{"compound": "wurtzite GaN", "space_group": "P63mc", "system": "vacancy of Ga, charge 0, spin 3/2, about C3v symmetry, nucleus: N with 3 Ga at 1.92 Å, with the most spin, mean of 4 alike", "method": "DD-PBE0 on HSE06 geometries", "a_iso(¹⁴N) [MHz]": 11.5, "dipolar hyperfine coupling T of ¹⁴N (A∥ = A_iso + 2T) [MHz]": 10.2, "quadrupolar coupling constant CQ for nitrogen-14 [MHz]": 2.86, "local spin population from Voronoi analysis [electrons]": 0.662}
{"compound": "beta-Si3N4", "space_group": "P63/m", "system": "interstitial Ti, charge +2, spin 1, about S6 symmetry, nucleus: N with 3 Si at 1.73 to 1.75 Å, 3.25 Å from the atom with the most spin, mean of 6 alike", "method": "HSE06", "a_iso(¹⁴N) [MHz]": 0.65, "dipolar hyperfine coupling T of ¹⁴N (A∥ = A_iso + 2T) [MHz]": 0.32, "quadrupolar coupling constant CQ for nitrogen-14 [MHz]": -2.21, "quadrupole asymmetry parameter": 0.12, "local spin population from Voronoi analysis [electrons]": 0.010, "integrated p spin density inside the atomic PAW sphere [electrons]": 0.004}